Computed values

Compound & Space group & System & Theory & Remark & Result \\
\hline
elementary step NbCl$_5$* → NbCl$_4$* + Cl* on the Si termination of NbSi$_2$(10$\bar{1}$2) at 9.8 nm⁻² H precoverage & - & 1.53 nm² of surface per periodic cell & r2SCAN+rVV10//rev-vdW-DF2 & the same calculation in rev-vdW-DF2 missed its lab check on clean surfaces' barriers; the surface itself rearranges; the layer rearranges into a higher form than its reference, and a lower one may exist & forward barrier E$_a$,fwd, referenced to the adsorbed reactant 0.33 eV; apparent activation barrier, referenced to the gas-phase reactant -1.05 eV; change in apparent activation energy relative to the clean surface, both measured from the gas phase 1.52 eV \\
amorphous In-Ga-Zn oxide (In:Ga:Zn = 1:1:2) & - & Ga atom (bonded to 4 O; 2.54 Å from the defect) at interstitial H (charge -1; as a hydroxyl; nearest metals Zn at 2.4 Å, Zn at 2.5 Å, Zn at 2.5 Å, Ga at 2.5 Å and Zn at 2.9 Å) & LAK on r2SCAN geometries & such values missed their lab check; a learned potential made the glass; it may ionize in a larger cell; metals trap two of the electrons, and in HSE06 such forms are almost never as stable as charge +1 & NQCC C_Q for Ga-71 -17.7 MHz \\
amorphous SiO$_2$ with fluorine, reconstructed & - & one impact of a neutral 5 eV O atom, polar angle 0°, aim 0.1 Å from highest Si, trajectory clearing F at 0.8 Å above the top by 0.89 Å and Si at 0.4 Å below the top by 0.10 Å, T$_{slab}$ = 0 K, depth origin at the host's highest atom, positive downward & r2SCAN molecular dynamics & the total energy wasn't well conserved; one trajectory, not a mean; a learned potential made the glass & projectile's kinetic energy 66.5 fs into the simulation 0.40 eV; projectile's kinetic energy 92.8 fs into the simulation 0.68 eV; projectile's kinetic energy 118.5 fs into the simulation 0.60 eV; projectile's kinetic energy 156.3 fs into the simulation 0.22 eV; projectile's kinetic energy 198.7 fs into the simulation 0.07 eV \\
amorphous multicomponent oxide with In, Ga and Zn cations in a mole ratio of 2:1:2 & - & Zn atom (bonded to 4 O; to 5 O without the defect; 2.80 Å from the defect) at an O vacancy (charge +2; the missing O was bonded to 2 In and 1 Zn; nearest metals In at 1.7 Å, In at 2.4 Å, Zn at 2.8 Å, Ga at 3.1 Å and Zn at 3.5 Å) & HSE06 on r2SCAN geometries & such values missed their lab check; a learned potential made the glass & zinc-67 quadrupolar coupling C_Q 11.6 MHz \\
gaseous RuCl(CO)4 & - & name: tetracarbonylchlororuthenium & G0W0@ωB97X-D3(BJ)//ωB97X-D3(BJ) & not checked against measurements & ionization energy of occupied level 13, counted from the highest, degenerate levels grouped 16.2 eV; ionization energy of occupied level 14, counted from the highest, degenerate levels grouped 16.6 eV; ionization energy of occupied level 15, counted from the highest, degenerate levels grouped 16.9 eV; ionization energy of occupied level 16, counted from the highest, degenerate levels grouped 17.1 eV; ionization energy of occupied level 17, counted from the highest, degenerate levels grouped 17.3 eV; ionization energy of occupied level 18, counted from the highest, degenerate levels grouped 19.7 eV \\
wurtzite AlN co-doped with Zn (16.7% of cation sites) and Ti (16.7% of cation sites) & - & (0001) film, ε$_{xx}$ = ε$_{yy}$ = +1%, single SQS cell (Al$_{32}$Zn$_8$Ti$_8$N$_{48}$), lowest unconstrained switching pathway found, 48 f.u. switched & DFT-LDA & not checked against measurements & polarization switching barrier 73.7 meV per formula unit \\
monoclinic HfO$_2$ & - & $\mathrm{Lu_{Hf}}$–$\mathrm{Lu_{Hf}}$ center, total magnetic moment 0 μB for q = 0 and 1 μB for q = -1, metastable configuration at q = -1 & DD-r2SCAN & one charge is never the lowest (negative U) & configuration coordinate displacement ΔQ for the 0/-1 transition 7.64 amu^½ Å; peak atomic displacement for the 0/-1 charge-state pair 1.51 Å \\
HF$_2$⁻ attack on a Si(OSiH$_3$)F$_2$-OSiH$_3$ cluster representing SiO$_2$ with Si–O bond rupture in aqueous medium & - & 4 extra explicit H2O, [etchant] = 1 M, associative pathway & LC-ωPBE-D3(BJ)/SMD//B3LYP-D4 & this method missed its lab check; in ωB97M-V/SMD it lies below a neighboring minimum, so is no barrier from that side & activation free energy from the separated reactants to the first transition state (Si–F bond formation) at 25 °C 30.5 kJ/mol; TS3 free energy referenced to the free reactants (H transfer, 25 °C) -3.4 kJ/mol \\
α-quartz GeO$_2$ & P3$_1$21 & vanadium substitutional on germanium & DD-RSH-CAM & less sure for a partly filled d or f shell; the host's gap may be too wide; this method missed its lab check & (+1/0) charge transition level above the VBM 4.05 eV; donor ionization energy (+1/0) 4.33 eV; acceptor ionization energy (0/-1) 5.80 eV; (0/-1) charge transition level below the CBM 2.57 eV \\
polar orthorhombic (Pca21) Hf0.5Zr0.5O2 with Sr on 3.12% of the cation sites, compensating vacancies on 1.56% of the O sites and uncompensated vacancies on 1.56% of the O sites & - & stress-free, one quasi-random Zr16Hf15SrO62 cell, single domain, axis 1 the long one and 3 along the polarization as counted from fluorite & GGA-PBEsol & not checked against measurements & C$_{44}$ 78 GPa; C$_{55}$ 76 GPa; C$_{66}$ 112 GPa \\
a-Ga-Zn-O (cation ratio Ga:Zn = 1:2) & - & Zn atom (bonded to 4 O; 3.48 Å from the defect) at an O vacancy (charge 0; the missing O was bonded to 1 Ga and 2 Zn; nearest metals Ga at 1.5 Å, Zn at 1.5 Å, Zn at 2.1 Å, Ga at 3.2 Å and Zn at 3.4 Å) & r²SCAN & not checked against measurements; a learned potential made the glass; with the core hole its sign may differ & Zn 1s XPS binding energy shift (initial-state approximation) referenced to the mean of all Zn sites in the defect-free film 0.03 eV; defect-induced initial-state shift in the Zn 1s binding energy of the same atom 0.05 eV \\
amorphous In-Ga oxide (In:Ga = 2:1) & - & In atom (bonded to 6 O; 3.85 Å from the defect) at an O vacancy holding one H (charge +1; as H on metal; the missing O was bonded to 4 In; nearest metals In at 2.2 Å, In at 2.2 Å, In at 2.5 Å, In at 2.6 Å and Ga at 3.6 Å) & LAK on r2SCAN geometries & such values missed their lab check, which had only other elements; a learned potential made the glass & ¹¹⁵In NMR quadrupolar coupling parameter C_Q -95 MHz \\
CdTe & F$\bar{4}$3m & Cd vacancy at the Cd core of the 30° Shockley partial, Burgers vector 1/6⟨112⟩, line along ⟨110⟩, glide plane (111), core structure: glide set, unreconstructed, one defect per 18.5 Å of line & r²SCAN & not checked against measurements & charge transition level ε(0/-1) in the bulk, relative to the VBM 0.14 eV; charge transition level ε(-1/-2) in the bulk, relative to the VBM 0.30 eV \\
fluorinated m-ZrO$_2$($\bar{1}$11) with 18.0 F/nm² & - & ligand transfer F* + AlCl(CH3)2 → Cl* + AlF(CH3)2, which hands Cl to a top Zr atom (originally bonded to 5 F and 3 O; already with 2 Cl in place of as many F), simulation cell with a 1.33 nm² cross-section parallel to the surface & RPBE//r2SCAN+rVV10 & r2SCAN+rVV10 missed its lab check on barriers; a more strongly bound state lies off this path; the ligand ends on another atom; the starting surface has a lower form; the surface is metastable, as it has a lower form & maximum energy climb along the path through desorption, from any state to a later one 0.93 eV \\
decomposition of adsorbed CHCHCCCHCHCCH to adsorbed CHCCHCHCC and adsorbed C$_2$H$_2$ on the Rh(100) surface & - & - & optB88-vdW//rev-vdW-DF2 & not checked against measurements & ΔE$_r$ (each adsorbed species calculated separately) -0.37 eV \\
wurtzite Al$_{0.86}$B$_{0.14}$N(0001) sandwiched between short-circuited Mo-terminated MoN(0001) electrodes & - & 8 cation planes thick, ordered alloy with zigzag chains of the rarer cation, NiAs-type MoN strained to fit the film, single domain & PBEsol on r2SCAN+rVV10 geometries & not checked against measurements; the electrode is strained by up to 6.4%; an interface reacted & out-of-plane electric field E$_z$ inside the film (negative if antiparallel to P) 1.0 MV/cm \\
bare Ag(111) surface & - & ordered monolayer of the phosphonic acid C11H23O3P (R-PO(OH)2 → RPO3H* + ½ H2, R = undec-10-enyl), surface density 3.97 molecules per nm², 2 in each cell & optB88-vdW on rev-vdW-DF2 geometries & not checked against measurements & ΔE$_{rxn}$ per molecule (vs uncoated surface + gas, negative if favourable) -2.43 eV \\
bare amorphous Al2O3 & - & one impact of a neutral 35 eV Ar atom, incident along the normal, aimed at a point 0.1 Å from the highest atom, which is O, on a line that passes 0.10 Å from O at the top and 1.49 Å from Al 0.5 Å below the top, slab at 0 K, depths below the host's highest atom, negative above it & r2SCAN molecular dynamics & one trajectory, not a mean; a learned potential made the glass & distance from the projectile to the nearest atom at 1 fs 3.32 Å; distance from the projectile to the nearest atom at 6 fs 2.67 Å; distance from the projectile to the nearest atom at 11 fs 2.05 Å; distance from the projectile to the nearest atom at 17.2 fs 1.52 Å; distance from the projectile to the nearest atom at 19.5 fs 1.49 Å; distance from the projectile to the nearest atom at 25.8 fs 1.87 Å \\
second transition state in the aqueous cleavage of the Si-O bond of Si(OH)3-OH by water (helped by NH3) & - & 3 further explicit waters, etchant at 1 mol/L, associative path; at this point: H transfer & ωB97M-V/SMD//B3LYP-D4 & - & Wiberg index of the scissile Si–O bond to the leaving group 0.60; IAO partial charge of the central Si 1.87 e; leaving O atom charge (IAO) -0.96 e \\
P42/nmc tetragonal HfO$_2$, Gd on 12.5% of cation sites, compensating O vacancies on 3.12% of O sites & - & coherent with the (111) plane of the polar phase at 0% biaxial strain, in its own most stable orientation, one SQS supercell (Hf$_{28}$Gd$_4$O$_{62}$) & HSE06 on r2SCAN+rVV10 geometries & not checked against measurements; the tetragonal cell is distorted, and is tetragonal only on average; 4f levels left out & highest occupied level relative to that of the polar Pca2_1 film, aligned at the anions 0.00 eV; conduction band minimum relative to that of the polar Pca21 film (aligned at the anions) 0.62 eV \\
MgO & - & $\mathrm{Sc_{Mg}}$–$\mathrm{V_{O}}$ center, charge 0, spin 1/2, about C2v symmetry, nucleus: O with 6 Mg at 2.07 to 2.11 Å, 4.61 Å from the atom with the most spin, mean of 2 alike & PBEsol on HSE06 geometries & - & ¹⁷O Fermi contact term 3.73 MHz; electron–nuclear dipolar coupling constant T for ¹⁷O (A∥ = A$_{iso}$ + 2T) 0.19 MHz; ¹⁷O NQCC -0.14 MHz; Voronoi spin population of the atom -0.002 electrons \\
4H-SiC & - & $\mathrm{P_{Si}}$–$\mathrm{V_{Si}}$ center, hk configuration on the Si sublattice, M = 2 μB (q = +1) and 3 μB (q = 0), metastable geometry in the +1 charge state & DD-r2SCAN & the same atoms are lower as another defect; may be a broken-symmetry spin state; the spin is unsure; such barriers missed their lab check, and real ones can be far lower & classical hole capture barrier at charge 0 from the configuration coordinate diagram 0.33 eV; hole capture barrier from Marcus theory (initial charge state 0) 0.38 eV \\
(Mg, Zr)-codoped Al$_{0.75}$Sc$_{0.25}$N in the rocksalt structure (4.17% and 4.17% of cation sites, respectively) & - & fully relaxed, single Al$_{32}$Sc$_{12}$Zr$_2$Mg$_2$N$_{48}$ SQS & r2SCAN+rVV10 & - & cell volume normalized per cation site 18.67 Å³ \\
a-Ga-Zn-O (cation ratio Ga:Zn = 2:1) & - & Zn atom (bonded to 4 O; 3.41 Å from the defect) at an O vacancy holding one H (charge +1; as H on metal; the missing O was bonded to 3 Ga; nearest metals Ga at 1.6 Å, Ga at 2.7 Å, Ga at 3.2 Å, Ga at 3.4 Å and Zn at 3.4 Å) & LAK on r2SCAN geometries & such values missed their lab check; a learned potential made the glass & zinc-67 quadrupolar coupling C_Q 21.5 MHz \\